Simulation summary

Task: estimate the DFT (r2SCAN) result for Tl3VO4 (P63).
Answer: ε_elec from r2SCAN 5.15

Task: estimate the DFT (r2SCAN) result for CuLuSe2 (C2/m).
Answer: ε_elec from r2SCAN 8.25

Task: estimate the DFT (r2SCAN) result for wurtzite-stannite HgCu2SiS4.
Answer: ε_elec from r2SCAN 8.07

Q: What does DFT (r2SCAN) give for NbO(AsO4) (P4/n)?
A: The ε_elec from r2SCAN is 4.16.

Task: estimate the DFT (r2SCAN) result for In2Cd2Te5 (P21).
Answer: ε_elec from r2SCAN 8.11

Q: What does DFT (r2SCAN) give for ordered LiBaMgAlGe0.5Si0.5N4 (P-4)?
A: The ε_elec from r2SCAN is 4.93.

Task: estimate the DFT (r2SCAN) result for Ga2MgGeN4 (P-42m).
Answer: ε_elec from r2SCAN 5.24

Q: What does DFT (r2SCAN) give for Cd2Ca2SrAs2Se2 (R-3m)?
A: The ε_elec from r2SCAN is 7.55.

Q: What does DFT (r2SCAN) give for Nb3LuO6 (P6322)?
A: The ε_elec from r2SCAN is 8.44.

Task: estimate the DFT (r2SCAN) result for ordered Ga0.75Al0.25N (Pmn21).
Answer: ε_elec from r2SCAN 5.06

Task: estimate the DFT (r2SCAN) result for ordered Zn2In0.75Ga1.25O5 (P1).
Answer: ε_elec from r2SCAN 4.04

Task: estimate the DFT (r2SCAN) result for ordered CuGaAl2Te0.5S4.5 (P1).
Answer: ε_elec from r2SCAN 6.04

Task: estimate the DFT (r2SCAN) result for CuYBaSe3 (P21/m).
Answer: ε_elec from r2SCAN 6.34

Task: estimate the DFT (r2SCAN) result for Cu3Na3P2 (R-3m).
Answer: ε_elec from r2SCAN 11.89

Task: estimate the DFT (r2SCAN) result for AlNdO3 (Imma).
Answer: ε_elec from r2SCAN 4.24

Task: estimate the DFT (r2SCAN) result for Ga3Bi2La3O12 (P1).
Answer: ε_elec from r2SCAN 4.96